Calculated properties

Within HSE06, the (11-20) surface of BaAgP (space group P63/mmc) (6.6 Å film) is found to have a surface energy of 0.82 J/m².
the Al₂Pt₈Rh(001) surface (space group #12) (11.8 Å thick layer) was studied in HSE06 (remark: doubtful: it includes the strain energy of another functional's geometry), where its surface energy equals 1.91 J/m².